| Crystal | Space group | Case | Method | Remark | Result | measured |
|---|---|---|---|---|---|---|
| PtSnRb4Br12 | P-3m1 | - | SevenNet-0 (machine-learned potential) | - | G_VRH 2.85 GPa; VRH-averaged elastic modulus E 7.78 GPa; c11 18.91 GPa; c12 9.20 GPa; c13 4.91 GPa; c33 14.39 GPa | - |
| lanthanum oxide | P6/mmm | P-62m starting geometry | DFT (PBE) | doubtful | low-frequency dielectric constant 23 | La2O3 (P-3m1): static permittivity = 30 (approximate) |
| HfTi2SrO6 | R32 | - | r2SCAN meta-GGA | - | N(E) within ~0.2 eV of EF 0.299 states/eV per atom; spin polarization around the Fermi energy 83.09 %; highest spin moment of any atom 0.585 Bohr magnetons | - |
| antifluorite dirhodium phosphide | - | - | DFT (PBEsol) | - | c44 55.63 GPa; Poisson's ratio (Hill) 0.333; polycrystalline longitudinal elastic wave velocity vl 6.342 km s⁻¹; transverse acoustic velocity vT in polycrystalline form 3.176 km s⁻¹; Debye temperature from elastic constants 443.0 K | - |
| ordered SnS0.2Se0.4Te0.4 | Imm2 | (100) in-plane biaxial strain of +3% | DFT (PBEsol) | - | cell length a 4.189 Å; cell length b 6.257 Å; lattice parameter c 22.01 Å; crystallographic density Dx 5.981 g/cm3; average nearest-neighbor distance 2.915 Å; shortest S–neighbor distance in the first coordination shell 2.791 Å | - |
| ordered PbS0.5Te0.5 | C2/m | C2/m ordering | SevenNet-0 (machine-learned potential) | - | volume per atom 31 A^3/atom | - |
| NbSiC2 | P63mc | at 10 GPa | PET-OMAD-S (machine-learned potential) | - | volume per atom 12 A^3/atom | - |
| Sn3PbO4 | - | ultrathin sheet, uniaxial strain εxx = +1.2%, x ∥ shortest lattice vector | DFT (PBEsol) | doubtful | ionization potential (IP) 4.7 eV | - |